Calculated properties

SevenNet-0 (machine-learned potential) gives a neutral F interstitial in orthorhombic barium titanate (30-atom cell, from the pure elements) an E_form of 0.28 eV.
DFT-PBEsol gives a neutral Co-on-Mn antisite in CaMnCoP2 [I-4m2] (25-atom cell, from the pure elements) an E_form of -0.14 eV.
PBE+D3 predicts that the neutral Cd vacancy (site 1 of 4) in Cd2HgS3 [P3m1, no. 156] (36-atom cell, from the pure elements) (remark: doubtful: it includes the strain energy of another functional's geometry) has an E_form of 3.81 eV.
PBE+D4 predicts that the neutral Si vacancy (site 2 of 3) in SrSi2 (strontium disilicide) [Pnma, no. 62] (24-atom cell, Si-rich) (remark: doubtful: it includes the strain energy of another functional's geometry) has an E_form of 1.22 eV.